Computed values

HSE06 ΔSCF on r²SCAN+rVV10 geometries gives a C atom (in C10H10Ni; bonded to H and 2 C, and to C of the surface) of reacted NiCp2 (turned into C11H13Ni (with CH3 from the slab, on Si)) on (101) face of alpha-cristobalite SiO2 with 2.4 O-bound trimethylsilyl groups and 2.4 OH groups per square nanometre (at a coverage of 0.61/nm²) (remark: not checked against measurements; one of several forms of this termination; other products may be lower) a C 1s XPS peak shift in binding energy, referenced to C with 4 bonded H neighbours in CH4 vapour of -1.27 eV.
PBEsol ΔSCF on r²SCAN+rVV10 geometries predicts that a C atom (in C12H33HfN4; bonded to 3 H and N; C-N 1.46 Å; one of 3 alike) of reacted Hf(NEtMe)4 (turned into C12H33HfN4 (with H from the slab, on Hf and O)) on hydroxylated monoclinic HfO2(-111), with 2.3 terminal OH, 2.3 bridging OH and 2.3 H2O per nm² (coverage 0.76 per nm²) (remark: not checked against measurements; other products may be lower) has a C 1s core-level shift (CLS) vs. C bonded to 3 H and N in gas-phase TEMAH, averaged over 4 such atoms of -0.61 eV.
r²SCAN ΔSCF gives Co on Si's site in 4H-SiC in P63mc (4H polytype, charge +1, on the Si site with 4 C at 1.89 to 1.90 Å, atom: C with 1 Co at 1.88 Å and 3 Si at 1.91 Å, 1.9 Å from the defect) (remark: such values missed their lab check) a C 1s core-level shift relative to the same site in the perfect crystal of 0.77 eV, a C 1s XPS chemical shift vs. the mean of all carbon sites in the defect-free crystal of 0.80 eV, an initial-state term of ΔEB(C 1s) (defective minus perfect crystal, same site) of 1.29 eV and a final-state term of the C 1s CLS (referenced to the equivalent site in the defect-free bulk) of -0.52 eV.
RPBE ΔSCF on r²SCAN+rVV10 geometries predicts that a C atom (bonded to H, 2 C and Sc, and to Cu of the surface) of intact adsorbed ScCp3 on Cu(111) (clean surface) (at a coverage of 1.14/nm²) (remark: not checked against measurements; partly dissociated, with a bond stretched by over 18%) has a core-level C 1s binding-energy shift (relative to C bonded to H, 2 C and Sc in gaseous ScCp3, after adding the adsorbate-free surface's work function) of -0.78 eV.
PBEsol ΔSCF on r²SCAN+rVV10 geometries predicts that a C atom (bonded to H and 2 C, and to Ir of the surface; C-C 1.48 to 1.51 Å, C-surface Ir 2.10 Å; one of 2 alike) of intact adsorbed (1,3-cyclohexadiene)(methylcyclopentadienyl)iridium on Ir(111) (clean surface) (at a coverage of 0.98/nm²) (remark: not checked against measurements; partly dissociated, with a bond stretched by over 18%) has a core-level C 1s binding-energy shift (relative to C bonded to H, 2 C and Ir in gaseous Ir(MeCp)(chd), C-C 1.42 to 1.43 Å, C-Ir 2.27 Å, after adding the adsorbate-free surface's work function) of -0.79 eV.
r²SCAN ΔSCF on r²SCAN+rVV10 geometries predicts that a C atom (bonded to 3 H and C; one of 2 alike) of intact adsorbed acetylacetone (enol) on distorted form of the adsorbate-free c-TaN(100) surface (at a coverage of 0.65/nm²) (remark: not checked against measurements; the thin slab distorts; the surface is metastable, as it has a lower form; the slab is probably too thin, so it may be 0.4 eV off; at best metastable, as a reacted form is lower) has a core-level C 1s binding-energy shift (relative to C bonded to 3 H and C in gaseous Hacac, a mean over 2 such atoms, after adding the adsorbate-free surface's work function) of -2.42 eV, an initial-state part of the C 1s shift (relative to C bonded to 3 H and C in gaseous Hacac, a mean over 2 such atoms, after adding the adsorbate-free surface's work function) of -0.37 eV and a final-state (screening) part of the C 1s shift (relative to C bonded to 3 H and C in gaseous Hacac, a mean over 2 such atoms, after adding the adsorbate-free surface's work function) of -2.05 eV.
PBEsol ΔSCF on r²SCAN+rVV10 geometries predicts that a C atom (in C2H5; bonded to 2 H and C, and to Zr of the surface; C-C 1.52 Å, C-surface Zr 2.27 Å) of the adsorbed product of the step ZnEt* → Zn* + Et* (earlier: ZnEt2 dissociates at its bond to Et) on clean m-ZrO2(-111) (at a coverage of 0.75/nm²) (remark: not checked against measurements; the product may have lower forms) has a C 1s binding energy shift vs. C bonded to 3 H and C in gas-phase DEZ of -2.67 eV.
r²SCAN ΔSCF on r²SCAN+rVV10 geometries predicts that a C atom (in C2H5Zn; bonded to 3 H and C) of reacted ZnEt2 (split into C2H5Zn (on O) and C2H5 (on Al)) on bare amorphous Al2O3 (coverage 0.90 per nm²) (remark: not checked against measurements; one small patch, and a learned potential made the glass; other products may be lower) has a C 1s binding energy shift vs. C bonded to 3 H and C in gas-phase DEZ of -0.24 eV, an initial-state part of the C 1s shift (relative to C bonded to 3 H and C in gaseous ZnEt2) of 0.59 eV and a final-state (screening) part of the C 1s shift relative to C bonded to 3 H and C in gaseous ZnEt2 of -0.83 eV.
PBEsol ΔSCF on r²SCAN+rVV10 geometries gives a C atom (bonded to 3 H and Al; one of 2 alike) of intact adsorbed AlMe2Cl on AlN(10-10) surface with every topmost Al capped by one OH and every topmost N by one H (at a coverage of 1.08/nm²) (remark: not checked against measurements; the surface is metastable, as it has a lower form) a C 1s CLS (reference: C bonded to 3 H and Al in AlMe2Cl gas) of -2.10 eV.
PBEsol ΔSCF on r²SCAN+rVV10 geometries gives a C atom (in C6H14N; bonded to H, N and 2 C; C-N 1.47 Å, C-C 1.53 to 1.54 Å) of the adsorbed product of the step SiH3* → SiH2* + H* (earlier: SiH3(NiPr2) dissociates at its bond to NiPr2) on clean anatase TiO2(101) surface (at a coverage of 0.86/nm²) (remark: not checked against measurements; the product may have lower forms) a core-level C 1s binding-energy shift (relative to C bonded to H, N and 2 C in gaseous SiH3(NiPr2)) of -0.61 eV.
PBEsol ΔSCF on r²SCAN+rVV10 geometries gives a C atom (in a molecule with no bond to the surface; bonded to 3 H and N; one of 6 alike) of intact adsorbed ZrCp(NMe2)3 on β-Si3N4(0001) with 6.0 NH2 and 6.0 NH per nm² (coverage 0.67 per nm²) (remark: not checked against measurements) a C 1s core-level shift relative to C bonded to 3 H and N in gas-phase ZrCp(NMe2)3 of -1.06 eV.
r²SCAN ΔSCF on r²SCAN+rVV10 geometries gives a C atom (bonded to 2 H and 2 C; one of 2 alike) of intact adsorbed BuOH on Ru(0001) (clean surface) (at a coverage of 0.99/nm²) (remark: not checked against measurements) a core-level C 1s binding-energy shift (relative to C bonded to 2 H and 2 C in gaseous BuOH, a mean over 2 such atoms, after adding the adsorbate-free surface's work function) of -0.76 eV, an initial-state part of the C 1s shift (relative to C bonded to 2 H and 2 C in gaseous BuOH, a mean over 2 such atoms, after adding the adsorbate-free surface's work function) of 1.50 eV and a final-state (screening) part of the C 1s shift (relative to C bonded to 2 H and 2 C in gaseous BuOH, a mean over 2 such atoms, after adding the adsorbate-free surface's work function) of -2.26 eV.
PBEsol ΔSCF on HSE06 geometries gives a C atom (bonded to 1 C at 1.64 Å and 3 Si at 1.90 to 1.92 Å; 3.2 Å from the defect's centre; 1.3 Å into the 4H-SiC from the interface at the Si face (0001) of 4H-SiC) at a regular C-C bond with added 2 H (charge +2; 0.1 Å into the 4H-SiC from the interface at the Si face (0001) of 4H-SiC) in a stack of 4H-SiC with SiO2 films on its polar faces (model 4) (remark: atoms' shifts narrowly missed their lab check; one small model of the interface; a bond of the stack has broken; the named bond stays whole, and another breaks) a ΔEB(C 1s) relative to the mean EB inside the 4H-SiC without the defect of 1.33 eV, a C 1s binding energy shift due to initial-state effects, relative to the line averaged over the 4H-SiC interior before the defect is introduced of 1.22 eV and a core-hole screening component of the carbon 1s XPS shift from the mean peak position inside the 4H-SiC without the defect of 0.11 eV.
r²SCAN ΔSCF on r²SCAN+rVV10 geometries gives a C atom (in C2H6N; bonded to 3 H and N; one of 4 alike) of the adsorbed product of the step Ti(NMe2)3* → Ti(NMe2)2* + NMe2* (earlier: Ti(NMe2)4 dissociates at its bond to NMe2) on bare W(110) (coverage 0.88 per nm²) (remark: not checked against measurements; the product may have lower forms) a core-level C 1s binding-energy shift (relative to C bonded to 3 H and N in gaseous Ti(NMe2)4, a mean over 8 such atoms, after adding the adsorbate-free surface's work function) of -0.53 eV, an initial-state part of the C 1s shift (relative to C bonded to 3 H and N in gaseous Ti(NMe2)4, a mean over 8 such atoms, after adding the adsorbate-free surface's work function) of 1.88 eV and a final-state (screening) part of the C 1s shift (relative to C bonded to 3 H and N in gaseous Ti(NMe2)4, a mean over 8 such atoms, after adding the adsorbate-free surface's work function) of -2.41 eV.
RPBE ΔSCF on r²SCAN+rVV10 geometries gives a C atom (bonded to H and 2 C, and to 2 Mo of the surface; one of 3 alike) of intact adsorbed HfCp(NMe2)3 on Mo(110) (clean surface) (at a coverage of 0.89/nm²) (remark: not checked against measurements; partly dissociated, with a bond stretched by over 18%) a core-level C 1s binding-energy shift (relative to C bonded to H, 2 C and Hf in gaseous HfCp(NMe2)3, after adding the adsorbate-free surface's work function) of -1.22 eV.
PBEsol ΔSCF on r²SCAN+rVV10 geometries predicts that a C atom (in CH2O; bonded to 2 H and O, and to Al of the surface) of the adsorbed product of the step OMe* → H2C=O* + H* (earlier: OMe is adsorbed alone) on Al(111) (clean surface) (at a coverage of 0.91/nm²) (remark: not checked against measurements; the product may have lower forms) has a core-level C 1s binding-energy shift (relative to C bonded to 3 H and O in gaseous MeOH, after adding the adsorbate-free surface's work function) of -3.42 eV.
PBEsol ΔSCF on r²SCAN geometries predicts that a Mg–As defect pair (Mg_C–As_C) in cubic diamond (carbon) (charge +1, atom: C with 3 C at 1.48 to 1.65 Å, 1 Mg at 1.84 Å and 1 As at 2.32 Å, 1.8 Å from the defect) (remark: such values missed their lab check; one k-point can split like atoms by about 0.3 eV) has an EB(C 1s) − EB(C 1s, perfect crystal) of -0.78 eV.
r²SCAN ΔSCF on r²SCAN+rVV10 geometries predicts that a C atom (bonded to 3 H and Si; C-Si 1.85 Å; one of 2 alike) of intact adsorbed SiMe3(NMe2) on clean Si(111)-(2×2) adatom–rest-atom surface (at a coverage of 0.65/nm²) (remark: not checked against measurements; the real surface's full reconstruction is left out) has a ΔBE(C 1s) vs. C bonded to 3 H and 1 Si in Me3SiNMe2(g) of 0.10 eV, an initial-state component of the C 1s chemical shift with respect to C with one Si and 3 H neighbours in N,N-dimethyltrimethylsilylamine vapour of 1.61 eV and a final-state contribution to the C 1s core-level shift relative to C bonded to 3 H and Si in gas-phase SiMe3(NMe2) of -1.51 eV.
PBEsol ΔSCF on r²SCAN+rVV10 geometries gives a C atom (bonded to H and 2 C, and to Pt of the surface; one of 3 alike) of intact adsorbed pyridine on Pt(111) (clean surface) (at a coverage of 0.94/nm²) (remark: not checked against measurements) a core-level C 1s binding-energy shift (relative to C bonded to H and 2 C in gaseous pyridine, a mean over 3 such atoms, after adding the adsorbate-free surface's work function) of -0.64 eV.
HSE06 ΔSCF on r²SCAN+rVV10 geometries gives a C atom (bonded to H and 2 C; one of 5 alike) of intact adsorbed aniline on hydroxylated wurtzite ZnO(0001), with 5.6 bridging OH per nm² (coverage 0.92 per nm²) (remark: not checked against measurements; the slab has an unscreened polarization field; a bond of the surface opens) a carbon 1s core-level binding-energy shift relative to C bonded to H and 2 C in gaseous aniline, a mean over 5 such atoms of -1.43 eV.
PBEsol ΔSCF on r²SCAN+rVV10 geometries predicts that a C atom (in C2H5; bonded to 2 H and C, and to Pd of the surface) of the adsorbed product of the step ZnEt2 → ZnEt* + Et* on Pd(111) (clean surface) (at a coverage of 0.95/nm²) (remark: not checked against measurements; the product may have lower forms) has a ΔBE (C 1s, adsorbate-free surface WF added) vs. C bonded to 3 H and C in DEZn gas of -1.79 eV.
RPBE ΔSCF on r²SCAN+rVV10 geometries predicts that a C atom (bonded to 3 H and B) of intact adsorbed BMe3 on bare NiSi(010), in the setting Pnma, whose b is the shortest axis (coverage 0.89 per nm²) (remark: not checked against measurements; the thin slab distorts; the surface is metastable, as it has a lower form) has a core-level C 1s binding-energy shift (relative to C bonded to 3 H and B in gaseous BMe3, after adding the adsorbate-free surface's work function) of -1.63 eV.